Simulation summary

compound & symmetry & case & functional & result \\
\hline
ordered BeZnTe$_{0.5}$Se$_{1.5}$ & Pm & +2% (100) biaxial strain & GGA-PBEsol & energy relative to the unstrained structure 7.200 meV atom⁻¹; average in-plane normal stress (+ tensile, − compressive) 2.690 GPa \\
CdHg$_{5}$S$_{4}$Te$_{2}$ & P3m1 & [11-20] axis strained uniaxially by +3% & r²SCAN & energy relative to the unstrained structure 2.906 meV atom⁻¹; σ$_{uniaxial}$ (tensile > 0) 1.119 GPa \\
Se$_{4}$Tl$_{3}$V & I-43m & +4.5% (111) biaxial strain, out-of-plane dimension fixed & PET-OMAD-S (machine-learned potential) & energy relative to the unstrained structure 16.18 meV atom⁻¹; average in-plane normal stress (+ tensile, − compressive) 1.879 GPa \\
ordered Ga$_{0.8}$Al$_{0.2}$P$_{0.8}$As$_{0.2}$ & Imm2 & +0.8% (010) biaxial strain & GGA-PBEsol & energy relative to the unstrained structure 1.439 meV atom⁻¹; average in-plane normal stress (+ tensile, − compressive) 1.384 GPa \\